Calculated properties

[hybrid DFT (HSE06)] CaV1.75Sc0.25O4 (space group P21/c), random alloy: theoretical band gap = 2.8 eV